Task: estimate the PBE result for TiTaRu2 (Pmma).
Answer: lattice constant a 4.437 Å, lattice constant b 3.087 Å, lattice constant c 8.927 Å, density 11.71 g/cm³ and mean distance to the nearest neighbour 2.661 Å

Q: What does PBE give for V3Co2NiSi3 (P3m1)?
A: The density of states within about 0.2 eV of the Fermi level is 0.523 states/eV per atom, the spin polarisation near the Fermi level is 20.77 % and the largest spin moment on one atom is 0.339 μB.

Task: estimate the MACE-MPA-0 (machine-learned potential) result for In2AlBi3 (P3m1) (on the lattice of In2AlSb3).
Answer: shear modulus (Hill average) 8.28 GPa, Young's modulus (Hill average) 23.72 GPa, elastic constant C11 73.25 GPa, elastic constant C12 52.47 GPa, elastic constant C13 50.49 GPa and elastic constant C33 79.17 GPa

Q: What does optB86b-vdW give for BaSrRu2O6 (P4/mmm)?
A: The net moment is 0.36 μB per atom.